Calculated properties

RbCdBr3 [Pnma], (011) surface, ending in Br over Cd, from the bulk band edges / HSE06 hybrid DFT / ionization energy 7.40 eV
orthorhombic hafnium trisulphide [Cmcm], Hf vacancy, under the most favorable growth conditions for the defect / r2SCAN+rVV10 with HSE06 band edges (remark: further charges may be stable) / defect formation energy E^f for a mid-gap Fermi level 2.79 eV